Calculated properties

Calculations on titanium cobalt palladium germanide (Ti3CoPd2Ge3) (space group Amm2) (-2% axial strain in the [001] direction) with PET-MAD-S 1.6 (machine-learned potential) yield a volume of 14.8 Å³ per atom.